At the r²SCAN0 level, cubic perovskite AgNiF3 [Pm-3m] shows a calculated band gap of 4.93 eV.
According to r²SCAN+rVV10, Mo3C [Pnma] has a calculated band gap of 0.00 eV.
At the vdW-DF-cx level, ordered Hf₁.₅Ti₀.₅BiAs [P-3m1] (P-3m1 order with 50% unlike pairs) shows a calculated band gap of 0.00 eV.
According to BLYP, In₂AgAu₂Co [R3m] (on the lattice of PdAu2AgIn2) has a calculated band gap of 0.00 eV.